Computed values

Calculations on Sc4S3 (Cmmm) (-3% biaxial strain in the (001) plane) with r2SCAN meta-GGA yield a volume per atom of 18.5 Å3/atom.